First-principles data

We ran optPBE-vdW on Ce2PdRh5B2 in I4/mmm and found that its net spin moment is 0.11 μ_B/atom.
When Ca2Sb2SeSr2 in I4/mmm, No. 139 is calculated with SevenNet-0 (machine-learned potential), the formation energy is -1.20 eV/atom.
We ran GW (G0W0 from HSE06) on SrCaSn2O6 in P4/mmm (on the lattice of BaCaSn2O6) and found that its theoretical energy band gap is 3.76 eV.
When C34H24S2 in C2/c, No. 15 is calculated with rVV10, the theoretical energy band gap is 0.81 eV.
We ran optB86b-vdW on FeNiAl2 in P4/mmm and found that its DOS within ~0.2 eV of EF is 0.554 states/eV per atom and its mean carrier speed at the Fermi energy is 3.112 10⁵ m/s.
When AuCu7Pt in Imm2, No. 44 (+2.4% equibiaxial strain in (100)) is calculated with r²SCAN, the lattice constant a is 2.662 Å, the b lattice parameter is 8.091 Å, the lattice constant c is 10.89 Å, the mass per unit volume is 11.85 g/cm3, the nearest-neighbor distance averaged over all atoms is 2.562 Å and the minimum distance from Au to its nearest neighbors is 2.662 Å.
When GeSi5V3 in C2, No. 5 is calculated with GGA-PBEsol, the incompressibility is 181 GPa.
We ran AK13 on ordered NaAlSe0.5S1.5 in C2, No. 5 and found that its electron band mass is 0.90 m_e.
We ran r²SCAN on TiGeO4 in I-4 (+1.5% biaxial strain in the (001) plane) and found that its electron band mass is 2.23 m_e.
We ran DSH on F6MgSrZn in P312, No. 149 (-1% equibiaxial strain in (0001)) and found that its theoretical direct band gap is 11.96 eV.
We ran r²SCAN on Mg2YIn3 in Cmmm and found that its DOS within ~0.2 eV of EF is 0.392 states/eV per atom.
We ran GGA-PBEsol on Cs2I6Nb in Fm-3m, No. 225 (-2.4% equibiaxial strain in (110)) and found that its cell volume per atom is 39.4 Å³ per atom.
When monoclinic fergusonite lutetium niobate is calculated with SevenNet-0 (machine-learned potential), the cell volume per atom is 12.1 Å³ per atom.
We ran PET-OMat-S+D3(BJ) (machine-learned potential) on ordered CrS1.5Se0.5 in P3m1, No. 156 (-0.5% equibiaxial strain in (0001)) and found that its elastic strain energy is 0.609 meV/atom and its half-trace of the in-plane stress tensor (compression negative) is -1.245 GPa.
We ran EAM (force field) on Ag3NiPt2 in C2/m, No. 12 and found that its cell volume per atom is 14.9 Å³ per atom.
We ran HSE on Pu3Sn in P4mm (+1.5% biaxial strain in the (100) plane) (remark: doubtful: the cells may be in different spin or electronic states, so their differences needn't come from the stated change) and found that its DOS within ~0.4 eV of EF is 0.619 states/eV per atom.
When ordered ReSe0.75Te1.25 in Cm, No. 8 is calculated with optPBE-vdW (remark: doubtful: it includes the strain energy of another functional's geometry), the formation energy is 0.01 eV/atom.
When CO2 in Pnma is calculated with rVV10, the formation energy is -1.44 eV/atom.
When MnNi2Al4 in R-3m is calculated with BEEF-vdW, the net spin moment is 0.26 μ_B/atom.
When CuGa2Hf6 in P-62m, No. 189 is calculated with PET-OMat-S (machine-learned potential) (remark: without LO-TO splitting), the maximum zone-center phonon frequency (no LO-TO splitting) is 201 1/cm.
When Cr2FeCo9N3 in P-3m1 is calculated with HSE, the net spin moment is 1.70 μ_B/atom.
When stannite-type Cu2SiTe4Zn (under uniaxial strain of +3% in the [110] direction, other dimensions fixed) is calculated with optB88-vdW (remark: doubtful: the gap is so narrow that the bands may be crossed or inverted), the theoretical energy band gap is 0.11 eV. Experimentally, unstrained Cu2SiTe4Zn (stannite, I-42m) has a band gap of 1.47 eV (300 K, direct).
When F6HfV in Fm-3m, No. 225 is calculated with GGA-PBEsol, the incompressibility is 88 GPa.
When B4Mn2W in Immm, No. 71 (+4.5% equibiaxial strain in (010)) is calculated with MACE-MPA-0 (machine-learned potential), the cell volume per atom is 8.8 Å³ per atom.
We ran r²SCAN on Cu3S4Sb in P-43m, No. 215 (cell parameters taken from Cu3AsS4) and found that its nearest-neighbor distance averaged over all atoms is 2.258 Å and its mean distance between the antimony site and the 4 closest atoms is 2.408 Å.
When LaCuOSe in P4/nmm is calculated with LDA, the directional harmonic mean hole mass ⟨1/mh*⟩⁻¹ is 0.549 m_e. In the lab, LaCuOSe (P4/nmm) shows a hole mass of 1.6 m_e (film, 1.7e+21 carriers per cm³, Mg-doped, degenerate, Drude analysis with Hall data, free-carrier absorption).
We ran rVV10 on antimony pentachloride (SbCl5) in P2_1/c, No. 14 (at a pressure of 1 GPa) (remark: without LO-TO splitting) and found that its maximum zone-center phonon frequency (no LO-TO splitting) is 353 1/cm.
When Mo3Se4Te2 in P3m1, No. 156 (at a pressure of 3 GPa) is calculated with r2SCAN+D3(BJ), the lattice constant a is 3.337 Å, the lattice constant c is 19.93 Å, the mass per unit volume is 7.418 g/cm3 and the nearest-neighbor distance averaged over all atoms is 2.579 Å.
We ran PET-OMAD-S (machine-learned potential) on WSn2S6 in C2/m (remark: doubtful: it includes the strain energy of another functional's geometry) and found that its formation energy is -0.42 eV/atom.
We ran rev-vdW-DF2 on HfPtS4 in P1 and found that its theoretical direct band gap is 0.939 eV.
We ran r²SCAN on MgIn2HfO6 in R-3 (on the lattice of MgLa2HfO6) and found that its nearest-neighbor distance averaged over all atoms is 2.116 Å and its mean distance between the indium site and the 3 closest atoms is 2.136 Å.
When In2O7Ti2 in C2/m, No. 12 is calculated with vdW-DF, the theoretical energy band gap is 2.84 eV.